α-cristobalite SiO2(101) with 4.9 ≡Si-OH per nm² (one OH per surface Si bearing it), etch step (*O)2SiF2 + HF(g) → (*O)SiF3 + *OH (HF breaking the Si-O back bond, with a neighbouring group of the surface as the proton's relay; once the site has reacted with 1 HF), simulation cell with a 1.63 nm² cross-section parallel to the surface by transition-state theory on RPBE//r²SCAN+rVV10 (remark: r2SCAN+rVV10 missed its lab check on barriers) => log10 of the pseudo-first-order rate constant in s⁻¹ per free site, from the gas at 1 Torr and 25 °C -29.0, log10 of the pseudo-first-order rate constant in s⁻¹ per free site, from the gas at 1 Torr and 250 °C -16.2, log10 of the pseudo-first-order rate constant in s⁻¹ per free site, from the gas at 1 Torr and 600 °C -9.3, log10 of the surface reaction rate constant in s⁻¹ at 25 °C, from the adsorbed state -21.7, log10 of the surface reaction rate constant in s⁻¹ at 250 °C, from the adsorbed state -7.5
m-HfO2, tantalum substitutional on hafnium (Ta_Hf) by HSE06 hybrid DFT => distance between Ta and its nearest neighbor O in the +1 charge state 1.94 Å, displacement of Ta from the lattice site in charge state +1 0.02 Å, distance between Ta and its nearest neighbor O in the 0 charge state 2.01 Å, displacement of Ta from the lattice site in charge state 0 0.03 Å, distance between Ta and its nearest neighbor O in the -1 charge state 2.09 Å, displacement of Ta from the lattice site in charge state -1 0.06 Å
chlorine–thallium neutral-atom pair in isolation, ΔE = E_pair − ΣE_atom, lowest electronic state identified by scalar-relativistic LDA (remark: not checked against measurements; lacks spin-orbit coupling, which matters here) => interaction potential at an internuclear distance of 1.6 Å 8.874 eV, interaction potential at an internuclear distance of 1.8 Å 0.616 eV, interaction potential at an internuclear distance of 2 Å -3.097 eV, interaction potential at an internuclear distance of 2.2 Å -4.618 eV
β-Si3N4(0001) with 6.0 NH2 and 6.0 NH per nm², N atom (in BCl2H5HfN3; bonded to 2 H and Hf) of the adsorbed product of the step Hf-N-H* + BCl3 → Hf-N-BCl2* + HCl (earlier: HfCl4 binds at N-H and loses Cl as HCl, then NH3 replaces the grafted group's Cl with NH2, releasing HCl (three times)), coverage 0.67 per nm² by r²SCAN on r²SCAN+rVV10 geometries (remark: the product may have lower forms) => ground-state partial charge on N from Bader analysis -1.38 e, N Bader charge (core-hole state, incl. hole charge) -1.25 e, increase in the adsorbate's Bader electron population with the core hole (an overestimate of the charge transfer) 0.19
wurtzite AlN alloyed with B at 4.17% of the cation sites, (0001) thin film under +1% biaxial strain, one quasirandom Al46B2N48 supercell by r2SCAN meta-GGA (remark: the same calculation in r2SCAN+rVV10 missed its lab check) => electronic dielectric constant in the basal plane 4.25, electronic dielectric constant along [0001] 4.41
C-doped tetragonal Hf0.5Zr0.5O2 (P42/nmc) with 6.25% of the cation sites substituted, 0 GPa, Hf15Zr15C2O64 quasirandom supercell, single configuration by DFT (PBEsol) (remark: the same calculation in r2SCAN+rVV10 missed its lab check; the tetragonal cell is distorted, and is tetragonal only on average) => ΔE relative to the polar Pca2_1 phase 15.0 meV per formula unit
the reaction SiH3I* → SiH3* + I* on Si-terminated C49-TiSi2(021) (axes a < c < b) by RPBE//rev-vdW-DF2 (remark: it probably has a faster way to split; the saddle is mainly another motion than the bond's breaking; further bonds break past the saddle; the reactant is unbound in this method, so this means little) => barrier height from the adsorbed reactant to the transition state 0.03 eV
V_O–F complex near the a-Al2O3/bixbyite In2O3(001) interface, 0.0 Å from interface 1, on the bixbyite In2O3 side by HSE06 hybrid DFT (remark: one site in one model; not checked against measurements) => binding energy (positive if bound) relative to interstitial F 7.2 Å into the bixbyite In2O3 (Fermi level at the VBM of bixbyite In2O3) 1.46 eV, binding energy (positive if bound) relative to interstitial F 7.2 Å into the bixbyite In2O3 (Fermi level at mid-gap of bixbyite In2O3) 4.06 eV, binding energy (positive if bound) relative to interstitial F 7.2 Å into the bixbyite In2O3 (Fermi level at the CBM of bixbyite In2O3) 3.72 eV
elementary step Mo(C2H4)Cl4* + * → MoCl4* + C2H4* on Mo(110) by harmonic transition-state theory on r²SCAN+rVV10//rev-vdW-DF2 (remark: the same calculation in rev-vdW-DF2 missed its lab check on barriers; no saddle was found on the path) => decadic logarithm of the forward rate coefficient in s⁻¹ at 200 °C 7.2, decadic logarithm of the forward rate coefficient in s⁻¹ at 300 °C 8.9, decadic logarithm of the forward rate coefficient in s⁻¹ at 400 °C 10.1, log10 of the reverse rate constant in s⁻¹ at 300 °C, per site at unit coverages -1.5
diamond cubic Si, substitutional indium (In_Si), charge -1, defect conc. 1E20 cm-3, w/o free-carrier scattering by r²SCAN + T-matrix and Boltzmann transport (remark: this method missed its lab check on dopants that give free carriers) => κ_lat at 300 K with the defects modeled as pure mass disorder 78.0 W m⁻¹ K⁻¹, lattice thermal conductivity κL at 300 K including only the force-constant perturbation of the defect 125 W m⁻¹ K⁻¹
the gas-phase dissociation GaH3(OH2) → GaH3 + H2O by PBE0-D3(BJ)//ωB97X-D3(BJ) (remark: not checked against measurements) => dissociation energy at 0 K 0.46 eV
amorphous InGaZnO4 of low density (5.24 g/cm³), O atom (bonded to 1 In, 1 Ga and 1 Zn at 1.89 to 2.00 Å), defect-free, quenched sample 8 by HSE06 on r²SCAN geometries (remark: such values missed their lab check; a learned potential made the glass) => ¹⁷O C_Q 5.44 MHz
gaseous Zn(EtCp)2⁺, doublet, cation of: bis(ethylcyclopentadienyl)zinc by ωB97X-D3(BJ) => zero-point energy EZP 7.639 eV
bare Ru(0001), O atom (in OS; bonded to S, and to Ru of the surface) of reacted SOCl2 (split into OS (on Ru) and 2 × Cl (on Ru)), coverage 0.99 per nm² by r²SCAN ΔSCF on r²SCAN+rVV10 geometries (remark: other products may be lower) => binding energy of the O 1s photoemission line (zero at the Fermi level, calibrated using one measured line) 529.76 eV
NiAl (Pm-3m), Ta_Ni at the (112) APB, 1/2[11-1] translation across the fault plane by PBEsol on r²SCAN geometries (remark: not checked against measurements; may be too low, as whole planes slid) => ΔE_seg (site adjacent to the fault plane, nearest position, negative = segregation favored) -1.327 eV
thermal AB-cycle ALD of WSi2 (A = W(CO)6, B = Si2H6) on Si-terminated tetragonal WSi2(112), doses: 10 Pa for 2 s then 100 Pa for 10 s, with 5 s purges by a mean-field microkinetic model on optB88-vdW//rev-vdW-DF2 (worse than guessing on published processes) (remark: this model missed its lab check; growth from the precursor alone may be false; the model has no sink for the precursor's carbon, so any that stays limits growth; saturation is unsure, as dense layers rebuild the surface; no growth of WSi2, with solid SiC favoured; that may be false, as this functional puts deposition too far uphill) => net GPC (Si, 100 °C) 0.00 atoms/nm², net GPC (W, 100 °C) 0.00 atoms/nm², net GPC (Si, 200 °C) 0.037 atoms/nm², net GPC (W, 200 °C) 0.019 atoms/nm²
HfO2:(Al,Nb) in the polar Pca2₁ phase, on 6.25% and 6.25% of cation sites respectively, (001) thin film under -2% epitaxial strain, equal biaxial, one Hf28Al2Nb2O64 SQS supercell, single-domain, Cartesian 1 along the longest lattice vector of the polar cell, 3 along +P with fluorite as the zero of polarization by r²SCAN+rVV10 (remark: not checked against measurements) => d33,f along the film normal -1.91 pm/V
HfSiO4 (I41/amd), C on O's site by HSE06 hybrid DFT => max. stable charge state q 6 e, lowest stable defect charge state -2 e
clean Si-Co-Si trilayer-terminated CoSi2(111), surface Si atom (bonded to 3 Co and 3 Si, and to O of the adsorbate; 0.1 Å below the adsorbate-free surface's top heavy atom) beside reacted AlMe2(OiPr) (split into C4H10AlO (on Co and Si) and CH3 (on Si)), surface coverage 0.91 nm⁻² by RPBE ΔSCF on r²SCAN+rVV10 geometries (remark: its lab check passed, but had no case like this; other products may be lower) => binding energy of the Si 2p3/2 photoemission line (zero at the Fermi level, calibrated using one measured line) 99.79 eV, XPS chemical shift of Si 2p3/2 from the substrate component 0.30 eV
hydrogen-passivated Si0.5Ge0.5(100)-(2×1) surface with a single H on every dimer atom, reaction AsH3 → AsH2* + H* (opening one of the surface's Si-Ge bonds), 1.22 nm² periodic slab, gas held at 10 Pa by transition-state theory on rev-vdW-DF2//r²SCAN+rVV10 (remark: this method missed its lab check on sticking probabilities; one random arrangement of the alloy) => log10 of the net rate per site in s⁻¹ at 150 °C, ignoring competing reactions -17.4, log10 of the net rate per site in s⁻¹ at 250 °C, ignoring competing reactions -13.9, log10 of the net rate per site in s⁻¹ at 350 °C, ignoring competing reactions -11.4, log10 of the net rate per site in s⁻¹ at 450 °C, ignoring competing reactions -9.7
wurtzite AlN with B on 16.7% of the cation sites, with the dopants filling whole columns along c, stress-free, Al40B8N48 cell, lowest unconstrained path found for polarization reversal in 48 formula units by DFT-LDA (remark: not checked against measurements) => ferroelectric switching barrier 91.2 meV per formula unit
polar o-phase (Pca21) ZrO2 (110) film with 8 layers of metal ions and vacuum on both sides, bulk P along [001], HCl surface density of 1 per 37 Å² on each of the two faces by one-shot HSE06 on r²SCAN+rVV10 orbitals and geometries (remark: this method missed its lab check; sensitive to the arrangement of H; the k-mesh can miss a band edge) => ionization energy (IE) from the bulk VBM to the mean vacuum level of the two faces 8.79 eV
solution-phase ionization [MoO2F2(OH)]⁻ + H2O ⇄ [MoO3F2(H2O)]²⁻ + H⁺ (solvent: water) by ωB97M-V/C-PCM//B3LYP-D4 with no outer waters and a literature proton hydration energy (remark: the same calculation in ωB97M-V/SMD missed its lab check) => pK_a at 25 °C 14.5
detachment of N(CH3)2 from the Mo center of Mo(N(CH3)2)(NH)* yielding Mo(NH)* and N(CH3)2* on the Mo/N termination of β-Mo2N(001) by harmonic transition-state theory on rev-vdW-DF2 (remark: this method missed its lab check on barriers) => decadic logarithm of the forward rate coefficient in s⁻¹ at 200 °C -4.6, decadic logarithm of the forward rate coefficient in s⁻¹ at 300 °C -1.6, decadic logarithm of the forward rate coefficient in s⁻¹ at 400 °C 0.6
Ru2Al3 (I4/mmm), jump of one host Al atom into a neighboring Al vacancy, 2.77 Å jump with fractional vector 0, 0, -0.19, from the 2a Al site to the 4e Al site by r2SCAN meta-GGA (remark: not checked against measurements) => migration energy Em 2.07 eV, reverse barrier height Eb(reverse) 0.71 eV
freestanding anatase (I41/amd) TiO2 (001) slab with 6 cation layers, 2×2 supercell, 6 HF adsorbed on each surface per 57 Å² cell by r²SCAN+rVV10 (remark: not checked against measurements; these methods wrongly put other TiO2 phases below rutile) => total energy referenced to the bulk P42/mnm rutile phase and isolated HF molecules (T = 0 K) -359.2 meV per cation, bulk energy difference ΔE (parent crystal minus P42/mnm rutile) -4.3 meV per cation
3R-MoS2 (R3m), interstitial N by HSE06 hybrid DFT (remark: a lower state may be missing; this method missed its lab check) => max. stable charge state q 0.00 e, lowest stable defect charge state -1 e
dissociative electron ionisation of an isolated LaH2(NH2) molecule into LaH(NH2)⁺, atomic hydrogen and 2 outgoing electrons by B2GP-PLYP-D3(BJ)//ωB97X-D3(BJ) (remark: not checked against measurements) => minimum energy thermochemically required for the reaction at 0 K 8.01 eV
gas-phase reaction Al(C2H5)2(CH3O) → AlH(C2H5)(CH3O) + C2H4 by rev-vdW-DF2//PBE0-D3(BJ) (remark: the same calculation in ωB97M-V missed its lab check on main-group barriers) => one-step enthalpy of activation, 298 K 127.0 kJ mol⁻¹
single Mo atom on freestanding pristine monolayer 1T-HfSe2 by RPBE on r²SCAN+rVV10 geometries (remark: not checked against measurements) => cross-layer diffusion barrier starting at the landing site 1.76 eV
gas-phase reaction CrO2Cl2 + NH3 → CrO2Cl(NH2) + HCl by transition-state theory on CCSD(T)//PBE0-D3(BJ) (remark: not checked against measurements; the program warned about an electronic state; the barrier from the reactants' complex may be much higher) => log10 of the pseudo-first-order rate coefficient (s⁻¹) at 200 °C under 100 Pa of the co-reactant -5.4, log10 of the pseudo-first-order rate coefficient (s⁻¹) at 300 °C under 100 Pa of the co-reactant -4.0, log10 of the pseudo-first-order rate coefficient (s⁻¹) at 400 °C under 100 Pa of the co-reactant -3.0
gaseous Ga(OSiH3)⁻, doublet, anion of: (siloxo)gallium by ωB97X-D3(BJ) (remark: more diffuse functions might bind the anion more; the ion is at best metastable) => zero-point energy EZP 0.769 eV, harmonic frequency of the softest vibrational mode 71 1/cm, highest harmonic frequency ω_max 2169 1/cm